DFT results

crystal  space group  theory  Hill shear modulus [GPa]  polycrystalline Young's modulus (Hill) [GPa]  c11 [GPa]  c12 [GPa]  c13 [GPa]
MgHfO3  R3c  DFT (PBEsol)  94.47  239.4  308.6  126.7  103.2
F6 Sn1 Zn1  P312  DFT (PBEsol)  28.05  70.71  70.00  28.44  38.43